Simulation summary

r2SCAN meta-GGA gives orthorhombic GeSnO4 (space group Cmmm) a ρ of 6.593 g/cm^3, an average distance from each atom to its closest neighbor of 1.924 Å, an a-axis length of 6.437 Å, a length of lattice vector b of 6.551 Å, a lattice parameter c of 3.050 Å and an average of the 6 shortest interatomic distances from the Sn site of 2.046 Å. r2SCAN meta-GGA gives tetragonal Ti3HfIn2 (space group P4/mmm) a ρ of 7.870 g/cm^3, an average distance from each atom to its closest neighbor of 3.000 Å, an a-axis length of 3.010 Å, a lattice parameter c of 12.85 Å and an average of the 8 shortest interatomic distances from the Hf site of 3.013 Å. HSE06 hybrid DFT gives orthorhombic FeRu3Ga12 (space group Amm2) a ρ of 7.299 g/cm^3, an average distance from each atom to its closest neighbor of 2.416 Å, an a-axis length of 6.645 Å, a length of lattice vector b of 9.035 Å, a lattice parameter c of 9.062 Å and an average nearest-neighbor distance around Fe (CN = 9) of 2.478 Å. r2SCAN meta-GGA predicts that tetragonal CdZn8 (space group I4/mmm) has a ρ of 7.705 g/cm^3, an average distance from each atom to its closest neighbor of 2.683 Å, an a-axis length of 8.345 Å, a lattice parameter c of 3.933 Å and an average of the 12 shortest interatomic distances from the Cd site of 2.843 Å. HSE06 hybrid DFT predicts that trigonal CsRb2Br3 (space group P-3m1) has a ρ of 3.369 g/cm^3, an average distance from each atom to its closest neighbor of 3.527 Å, an a-axis length of 5.016 Å, a lattice parameter c of 12.30 Å and an average of the 6 shortest interatomic distances from the Br site of 3.549 Å. DFT (PBEsol) gives tetragonal Mg2ZrLi (space group P4/mmm) a ρ of 2.924 g/cm^3, an average distance from each atom to its closest neighbor of 3.045 Å, an a-axis length of 3.077 Å, a lattice parameter c of 8.804 Å and an average of the 12 shortest interatomic distances from the Li site of 3.049 Å. r2SCAN meta-GGA predicts that triclinic Ag2Hg2P2Se7S (space group P1) has a ρ of 5.962 g/cm^3, an average distance from each atom to its closest neighbor of 2.319 Å, an a-axis length of 6.542 Å, a length of lattice vector b of 6.744 Å, a lattice parameter c of 7.978 Å and an average S nearest-neighbor distance of 2.063 Å. r2SCAN meta-GGA predicts that RhCu2Al (space group P4/mmm) has a ρ of 8.518 g/cm^3, an average distance from each atom to its closest neighbor of 2.527 Å, an a-axis length of 3.574 Å, a lattice parameter c of 3.921 Å and an average of the 12 shortest interatomic distances from the Rh site of 2.611 Å.